Computed values

| Compound | Space group | System | Method | Calculated energy band gap [eV] |
|---|---|---|---|---|
| magnesium lutetium aluminum oxide MgLuAlO4 | #160 | (11-20)-oriented surface, 6.7 Å thick | optB88-vdW | 3.5 |